DFT results

amorphous Si3N4 with 4.3×10¹⁴ cm⁻² NH2 and 4.3×10¹⁴ cm⁻² NH, reaction Mo(CO)6 → MoC6O6(NH2)* (in which the surface's Si-N bond parts, with what it took from the surface in brackets) at a full inhibitor layer of butyltrihydroxysilane (bound by Si(nBu)(OH)3 + NH2* → SiC4H11O3* + NH3; 3.4 per nm²), 1.16 nm² supercell / optB88-vdW//r²SCAN+rVV10 (remark: not checked against measurements; from a constrained structure, not a true saddle; its edge-sharing tetrahedra may be unusually reactive; one patch of a glass that a learned potential made; the slab has a lower form) / ΔE‡ relative to the separated reactants 3.75 eV / activation barrier from the adsorbed state 4.44 eV / ΔETS = ETS(with inhibitor) − ETS(without inhibitor), best site on each surface 2.84 eV
antipolar Pbca polymorph of HfO2 containing 6.25% aluminum in its cation sublattice and 3.12% fluorine in its anion sublattice, no applied stress, one SQS realization with cell contents Hf30Al2O62F2 / r²SCAN+rVV10 (remark: not checked against measurements) / energy difference from the polar Pca2_1 phase, E − E(Pca2_1) -3.6 meV per formula unit
Cu-for-Sc substitution at the Σ3 (112)[1-10] STGB of L1_2 Al3Sc, one impurity atom per 1.64 nm² / r²SCAN (remark: not checked against measurements; the solute relaxes over 1 Å off that site) / segregation energy at the most stable site, relative to a substitutional site in bulk Al3Sc (negative = favorable segregation) -1.48 eV
the aqueous cleavage of the Ti-O bond of Ti(OH)3-OTi(OH)3 (a cluster model of TiO2) by NH2OH (by its O), 3 further explicit waters, etchant at 1 mol/L, direct path with no adduct / PBE0-D3(BJ)/SMD//B3LYP-D4 (remark: this method missed its lab check; in ωB97M-V/SMD it lies below a neighboring minimum, so is no barrier from that side; includes the metal's uptake of water; the metal may hold too few waters; forms with a further bridge, which can be much lower, were left out) / Gibbs energy of the transition state relative to the separated reactants (Ti-O forms and Ti-O breaks, 25 °C) 29.0 kJ/mol
bond scission of adsorbed RhH(PF3) that gives Rh(PF3)* and H* on rhodium (111) / harmonic transition-state theory on r²SCAN+rVV10//rev-vdW-DF2 (remark: the same calculation in rev-vdW-DF2 missed its lab check on barriers; a ligand is bound by another atom than usual; the slab's lower magnetic state isn't used) / log10 of the forward rate constant in s⁻¹ at 200 °C 9.9 / log10 of the forward rate constant in s⁻¹ at 300 °C 10.5 / log10 of the forward rate constant in s⁻¹ at 400 °C 11.0
gaseous CF3CH2CF3, name: 1,1,1,3,3,3-hexafluoropropane / CCSD(T)//ωB97X-D3(BJ) / IE_v 14.19 eV / adiabatic ionization potential 12.83 eV
interfacial H in the Ru(0001)/β-Si3N4(0001) coincidence-lattice supercell, A = 1.58 nm² per solute, coincidence lattice of 25:3 surface meshes, azimuthal rotation 30°, Si3N4 strained by 2.6% and 2.6% / RPBE (remark: the same calculation in r2SCAN missed its lab check; an idealized interface, with no sites tried inside the Si3N4) / Rice-Wang change in cleavage work per impurity atom (negative when embrittling), impurity left on the Ru side of the cleaved interface -0.26 eV
free-standing ZrO2 slab (parent phase: polar orthorhombic Pca21, orientation: (101), cation layers: 8), polar direction [001], HCl taken up on top and bottom (1 each per 37 Å² cell), faces identified by the polarization of the freshly cut slab / r²SCAN on r²SCAN+rVV10 geometries (remark: not checked against measurements) / parent bulk phase energy with the monoclinic (P21/c) bulk set to zero 50.0 meV per cation
sinoite (Si2N2O), vacancy–aluminum defect pair (V_N–Al_Si), defect charge +1, electron spin 1/2, point symmetry ~C1 / PBEsol on HSE06 geometries (remark: this charge is never the stable one; not fully relaxed) / net unpaired spin on all aluminum atoms combined 0.02 electrons / net unpaired spin on all nitrogen atoms combined 0.27 electrons / net unpaired spin on all oxygen atoms combined 0.10 electrons / net unpaired spin on all silicon atoms combined 0.61 electrons
YPdAl (#62), geometry optimized at the r²SCAN level, axis convention b < a < c / GGA-PBEsol / ballistic-limit conductance per cross-sectional area, current crossing the (111) plane 0.422 ×10¹⁵ S/m²
dissociative electron attachment to gas-phase CF3CH2CH3 yielding H⁻ and CH3CHCF3, parent molecule: 1,1,1-trifluoropropane / CCSD(T)//ωB97X-D3(BJ) (remark: not checked against measurements) / thermochemical onset at 0 K 3.59 eV
rutile TiO2 with 2 La for Ti and 1 O vacancy in 16 formula units, lowest arrangement found, stress-free, space group P1, the ideal rutile cell's axes a ≤ b / PBEsol on r²SCAN+rVV10 geometries (remark: this method missed its lab check; the rutile cell is partly reconstructed; the rutile cell can't hold a distortion that may lower it) / a-axis high-frequency permittivity ε∞ 6.04 / high-frequency relative permittivity ε∞ in the b direction 6.07 / optical-frequency dielectric constant for E ∥ c 6.83